Computed values

We ran r²SCAN+rVV10 on a (112) slab of tetragonal BaAgTeF (P4/nmm) and found that its E_surf is 0.6 J/m^2.
When a (100) slab of monoclinic Sb4O5I2 (P21/c) is calculated with r²SCAN+D4, the E_surf is 0.2 J/m^2.
We ran r²SCAN+rVV10 on a (103) slab of orthorhombic LiSn2Te3 (Immm) and found that its E_surf is 0.3 J/m^2.
When a (11-2) slab of monoclinic AsTeSe (C2/m) is calculated with r²SCAN+rVV10, the E_surf is 0.3 J/m^2.